Calculated properties

| formula | space group | case | functional | remark | result |
|---|---|---|---|---|---|
| monoclinic CrGaSe₃ | P2₁/m, monoclinic | two-dimensional crystal, 2 layers | DFT (LDA) | - | ionization potential (IP) 5.67 eV |
| trigonal IrSn | P-3m1, trigonal | Mg_Sn, 1 in 18 | DFT-HSE06 | doubtful: it includes the strain energy of another functional's geometry | substitutional energy 0.93 eV |
| monoclinic Hf₅TiN₅ | C2/m, monoclinic | V_N[0] (site 2 of 3), 33-atom cell | DFT-PBEsol | - | average DOS within approximately ±0.4 eV of the Fermi level 0.393 states/eV per atom |
| Si8C5Ge3 | Cm | As substituting for Ge (site 1 of 3), 1 in 6 | DFT-PBEsol | doubtful: it relaxed to a cell whose proportions differ from the given one's by over 8% | average DOS within approximately ±0.4 eV of the Fermi level 0.167 states/eV per atom |
| Mg2TaN3 | C2/m | (010) surface, 9.2 Å film | DFT-PBEsol | - | ionization potential (IP) 4.62 eV |
| TiVMo2N4 | P2/m | - | DFT-PBEsol | - | calculated bandgap energy 0.00 eV |
| cubic Zr₃TiO₈ | P-43m, cubic | Bi_Ti, 1 in 4 | r2SCAN+D3(BJ) | - | net spin magnetic moment per cell 1 Bohr magnetons; maximum atom-resolved spin moment 0.159 Bohr magnetons |
| trigonal BaCa₂RuFe₂O₉ | P3m1, trigonal | - | DFT-r2SCAN | - | atomic volume 11.7 Å³ per atom |
| Hf5TiCuTe2 | Amm2 | - | DFT-r2SCAN | - | calculated bandgap energy 0.00 eV |
| VIrCuGa | - | film with its surfaces parallel to the (110) planes, about 10 Å thick, with Ag for the outermost Cu | DFT-PBEsol | - | net magnetization 0.16 μB per atom |
| Pt₂Pd₃Zn₂ | - | film with its surfaces parallel to the (100) planes, about 13 Å thick (on the ordered crystal's own axes), with Au for the outermost Pd | DFT-PBEsol | - | mean nearest-neighbour distance 2.612 angstrom; distance between the outermost atomic planes 12.28 angstrom; substituent–host NN distance in the slab 2.645 angstrom |
| Ir3Pt | R-3m | (11-20) surface, 6.8 Å film | DFT-HSE06 | - | calculated bandgap energy 0.00 eV |
| trigonal Ca₂In₂S₅ | P-3m1, trigonal | two-dimensional crystal, 2 layers | r2SCAN+D3(BJ) | - | conduction band minimum below the vacuum level 4.66 eV |
| Sr4Mg3Ag | P4/mmm | (110) surface, 5.7 Å film | r2SCAN+rVV10 | doubtful | average DOS within approximately ±0.2 eV of the Fermi level 0.984 states/eV per atom |
| triclinic V₂Ni₈AlGa | P-1, triclinic | - | PET-OMat-S (machine-learned potential) | - | enthalpy of formation -0.28 eV/atom |
| monoclinic CaSb₂O₄ | C2/m, monoclinic | - | r2SCAN+rVV10 | - | atomic volume 16.4 Å³ per atom |
| Ta3Ir | Pm-3n | - | rVV10 | - | average DOS within approximately ±0.4 eV of the Fermi level 0.568 states/eV per atom |
| YAuO2 | R-3m | neutral Y interstitial, 28-atom cell | mTASK | doubtful | calculated largest spacing between adjacent energy levels near the Fermi level 0.982 eV |
| monoclinic KLaSiS₄ | P2₁, monoclinic | Pb_K, 1 in 4 | AM05 | - | calculated largest spacing between adjacent energy levels near the Fermi level 1.925 eV; calculated energy gap between occupied and unoccupied states 0.218 eV |
| orthorhombic La₂Pt₅Zn₅ | Pmmm, orthorhombic | V_La[0] (next to 6 Pt and 12 Zn), 24-atom cell | DFT-r2SCAN | - | average DOS within approximately ±0.4 eV of the Fermi level 0.393 states/eV per atom |
| tetragonal K₂Na₂SSe | P4mm, tetragonal | As_S, 1 in 4 | r2SCAN+rVV10 | - | substitutional energy 3.29 eV |
| MgLa2GeO6 | R-3 | Al substituting for Ge, 1 in 4 | optB86b-vdW | doubtful: it includes the strain energy of another functional's geometry | substitutional energy -1.70 eV |
| orthorhombic Zr₄N₄AtI₃ | Fmm2, orthorhombic | - | r2SCAN+D3(BJ) | - | hole effective mass (harmonic mean over directions) 0.391 m0; E_mix (ref. ZrNAt and ZrNI, both Pmmn) -0.184 meV per atom |
| tetragonal YScN₂(001) slab | I4₁/amd, tetragonal | 9.3 Å film | TASK | - | calculated direct band gap 1.032 eV |